[GGA-PBEsol] NaGa4 (No. 139), W_Na center, 1 in 5: mean dopant–neighbour distance over the 16 closest atoms = 3.377 Å, relative change in volume per atom = 1.435 %